Within r²SCAN, the (110) surface of CoPt2 (I41/amd) (4.0 Å film) is found to have a net magnetic moment μ of 1.05 Bohr magnetons per atom.

An As-on-P substitution (As_{P}) in BaPPd2Sb (Fmmm) (1 in 6) was studied in PET-OMat-S (machine-learned potential), where its substitution energy E_sub equals 0.00 eV.